Computed values

Ge–Si bond cleavage in Ge(OH)$_{3}$-SiH$_{3}$ (a cluster model of SiGe) by HF together with H$_{3}$O⁺ in aqueous solution, 3 further explicit waters, etchant at 1 mol/L, its parts already together, associative path
functional: ωB97M-V/SMD//B3LYP-D4
remark: this method missed its lab check; ωB97M-V's barriers for Ge and SiGe are far above those from measured etch rates
in vacuo electronic energy contribution to the free energy of activation at 25 °C: 345.6 kJ/mol
contribution of implicit solvation to the free energy of activation at 25 °C: -135.7 kJ/mol
zero-point component ΔE$_{ZPE}$ of the Gibbs activation energy at 25 °C: -13.1 kJ/mol
thermal enthalpy part of the Gibbs energy barrier at 25 °C: -3.0 kJ/mol
entropy correction (-TΔS) to the Gibbs activation energy at 25 °C: 1.4 kJ/mol